First-principles data

Calculations on ZnSe (zinc selenide) with DFT (r2SCAN) yield a theoretical density of 5.27 g/cm^3, a decomposition energy ΔE_d (compound minus competing phases) of -527 meV per atom and an E_coh per atom of 2.85 eV/atom. When it is measured, the density is 5.26 g/cm³ (theoretical density) and the cohesive energy is 2.7 eV per atom (zincblende).

Calculations on ZnTe (F-43m) with DFT (r2SCAN) yield a theoretical density of 5.61 g/cm^3, a decomposition energy ΔE_d (compound minus competing phases) of -402 meV per atom and an E_coh per atom of 2.44 eV/atom. In the lab, it shows a density of 5.54 g/cm³ (zinc blende) and a cohesive energy of 109 kcal/mol.

With DFT (r2SCAN), we obtain for Hf2N (P42/mnm) a theoretical density of 13.40 g/cm^3, a decomposition energy ΔE_d (compound minus competing phases) of 10 meV per atom, an E_coh per atom of 7.25 eV/atom and a DOS at E_F of 0.40 per eV per atom.

With DFT (r2SCAN), we obtain for Zr2Fe3Ga (P63/mmc) a theoretical density of 7.65 g/cm^3, a decomposition energy ΔE_d (compound minus competing phases) of 17 meV per atom, an E_coh per atom of 5.03 eV/atom and a DOS at E_F of 0.80 per eV per atom.

With DFT (r2SCAN), we obtain for CuInW2O8 (C2/c) a theoretical density of 8.06 g/cm^3, a decomposition energy ΔE_d (compound minus competing phases) of -8 meV per atom and an E_coh per atom of 5.75 eV/atom.

With r2SCAN+rVV10, we obtain for SrCuSF (P4/nmm) a theoretical density of 5.09 g/cm^3, a decomposition energy ΔE_d (compound minus competing phases) of -26 meV per atom and an E_coh per atom of 4.85 eV/atom.

Calculations on CuHg2Te3 (copper mercury telluride) (No. 44) with r2SCAN+rVV10 yield a theoretical density of 7.65 g/cm^3, a decomposition energy ΔE_d (compound minus competing phases) of 22 meV per atom, an E_coh per atom of 2.30 eV/atom and a DOS at E_F of 0.44 per eV per atom.

Calculations on cubic perovskite BaNbO3 (No. 221) with DFT (r2SCAN) yield a theoretical density of 6.70 g/cm^3, a decomposition energy ΔE_d (compound minus competing phases) of -22 meV per atom and an E_coh per atom of 6.50 eV/atom.

With r2SCAN+rVV10, we obtain for Pb2(SO4)F2 (No. 15) a theoretical density of 7.11 g/cm^3, a decomposition energy ΔE_d (compound minus competing phases) of -2 meV per atom and an E_coh per atom of 4.45 eV/atom. Experimentally, it has a density of 6.96 g/cm³ (grandreefite, single crystal, calculated from X-ray cell).

With DFT (r2SCAN), we obtain for intermetallic Rh7Ir2 (No. 162) a theoretical density of 14.75 g/cm^3, a decomposition energy ΔE_d (compound minus competing phases) of 3 meV per atom, an E_coh per atom of 5.83 eV/atom and a DOS at E_F of 1.09 per eV per atom.

Calculations on Heusler Cu2HfAl with DFT (r2SCAN) yield a theoretical density of 9.45 g/cm^3, a decomposition energy ΔE_d (compound minus competing phases) of 14 meV per atom, an E_coh per atom of 4.79 eV/atom and a DOS at E_F of 0.28 per eV per atom.

Calculations on Ti3SnO8 (Cmmm) with DFT (r2SCAN) yield a theoretical density of 4.99 g/cm^3, a decomposition energy ΔE_d (compound minus competing phases) of 35 meV per atom and an E_coh per atom of 6.26 eV/atom.

With r2SCAN+rVV10, we obtain for alpha-NaFeO2-type SrHfN2 (No. 166) a theoretical density of 8.63 g/cm^3, a decomposition energy ΔE_d (compound minus competing phases) of 5 meV per atom and an E_coh per atom of 6.23 eV/atom.

Calculations on V4C (I41/amd) with DFT (r2SCAN) yield a theoretical density of 6.08 g/cm^3, a decomposition energy ΔE_d (compound minus competing phases) of 95 meV per atom, an E_coh per atom of 5.51 eV/atom and a DOS at E_F of 0.51 per eV per atom.

With DFT (r2SCAN), we obtain for intermetallic Tm2FeAl3 (No. 194) a theoretical density of 7.05 g/cm^3, a decomposition energy ΔE_d (compound minus competing phases) of -11 meV per atom and a DOS at E_F of 0.61 per eV per atom.

With DFT (r2SCAN), we obtain for BaTe2O6 (Cmcm) a theoretical density of 6.12 g/cm^3, a decomposition energy ΔE_d (compound minus competing phases) of -21 meV per atom and an E_coh per atom of 4.30 eV/atom.

With DFT (r2SCAN), we obtain for intermetallic CrAu4 (No. 87) a theoretical density of 16.35 g/cm^3, a decomposition energy ΔE_d (compound minus competing phases) of -5 meV per atom, an E_coh per atom of 3.52 eV/atom and a DOS at E_F of 0.25 per eV per atom.

With r2SCAN+rVV10, we obtain for zinc-blende Ge0.5Si0.5 a theoretical density of 3.95 g/cm^3, a decomposition energy ΔE_d (compound minus competing phases) of 13 meV per atom and an E_coh per atom of 4.43 eV/atom.

With r2SCAN+rVV10, we obtain for NiAs-type NiTe a theoretical density of 8.59 g/cm^3, a decomposition energy ΔE_d (compound minus competing phases) of 35 meV per atom, an E_coh per atom of 3.88 eV/atom and a DOS at E_F of 0.65 per eV per atom. Experimentally, it has a density of 8.08 g/cm³ (NiAs type, powder, pycnometry) and a cohesive energy of 660 kJ/mol (heats of formation).

Calculations on δ-WN (No. 187) with DFT (r2SCAN) yield a theoretical density of 16.13 g/cm^3, a decomposition energy ΔE_d (compound minus competing phases) of 326 meV per atom, an E_coh per atom of 6.53 eV/atom and a DOS at E_F of 0.49 per eV per atom. As measured, it has a density of 15940 kg/m³ (hexagonal).

With DFT (r2SCAN), we obtain for SrMgO2 (P3121) a theoretical density of 3.91 g/cm^3, a decomposition energy ΔE_d (compound minus competing phases) of 127 meV per atom and an E_coh per atom of 5.14 eV/atom.

With DFT (r2SCAN), we obtain for MgRu2Si (magnesium ruthenium silicide) (No. 63) a theoretical density of 7.46 g/cm^3, a decomposition energy ΔE_d (compound minus competing phases) of 21 meV per atom, an E_coh per atom of 5.15 eV/atom and a DOS at E_F of 0.38 per eV per atom.

Calculations on Zr2SnC MAX phase with r2SCAN+rVV10 yield a theoretical density of 7.25 g/cm^3, a decomposition energy ΔE_d (compound minus competing phases) of -16 meV per atom, an E_coh per atom of 6.70 eV/atom and a DOS at E_F of 0.39 per eV per atom. In experiments on Zr2SnC (P63/mmc), the density is 7.16 g/cm³.

With DFT (r2SCAN), we obtain for Zr4BN (No. 74) a theoretical density of 6.12 g/cm^3, a decomposition energy ΔE_d (compound minus competing phases) of 51 meV per atom, an E_coh per atom of 6.53 eV/atom and a DOS at E_F of 0.34 per eV per atom.

With DFT (r2SCAN), we obtain for CrIrO4 (I41md) a theoretical density of 8.41 g/cm^3, a decomposition energy ΔE_d (compound minus competing phases) of 5 meV per atom, an E_coh per atom of 5.24 eV/atom and a DOS at E_F of 0.32 per eV per atom.

With DFT (r2SCAN), we obtain for Y4In2O (yttrium indium oxide) (No. 139) a theoretical density of 5.66 g/cm^3, a decomposition energy ΔE_d (compound minus competing phases) of 49 meV per atom, an E_coh per atom of 4.74 eV/atom and a DOS at E_F of 0.17 per eV per atom.

With DFT (r2SCAN), we obtain for intermetallic LaGa2Al2 (No. 139) a theoretical density of 5.44 g/cm^3, a decomposition energy ΔE_d (compound minus competing phases) of -17 meV per atom, an E_coh per atom of 3.91 eV/atom and a DOS at E_F of 0.45 per eV per atom.

With DFT (r2SCAN), we obtain for Ti6AlSi (titanium aluminum silicide) (No. 187) a theoretical density of 4.44 g/cm^3, a decomposition energy ΔE_d (compound minus competing phases) of 34 meV per atom, an E_coh per atom of 4.93 eV/atom and a DOS at E_F of 0.61 per eV per atom.

With DFT (r2SCAN), we obtain for CdGa2SnAs4 (I-4) a theoretical density of 5.49 g/cm^3, a decomposition energy ΔE_d (compound minus competing phases) of 19 meV per atom and an E_coh per atom of 2.99 eV/atom.

With r2SCAN+rVV10, we obtain for TaNb2VTe8 (tantalum niobium vanadium telluride) (No. 160) a theoretical density of 7.33 g/cm^3, a decomposition energy ΔE_d (compound minus competing phases) of 45 meV per atom, an E_coh per atom of 4.38 eV/atom and a DOS at E_F of 0.39 per eV per atom.

With r2SCAN+rVV10, we obtain for BaCdPF (No. 129) a theoretical density of 5.64 g/cm^3, a decomposition energy ΔE_d (compound minus competing phases) of -18 meV per atom and an E_coh per atom of 4.07 eV/atom.

Calculations on V3GaC (vanadium gallium carbide) (No. 63) with DFT (r2SCAN) yield a theoretical density of 6.49 g/cm^3, a decomposition energy ΔE_d (compound minus competing phases) of 15 meV per atom, an E_coh per atom of 5.38 eV/atom and a DOS at E_F of 0.54 per eV per atom.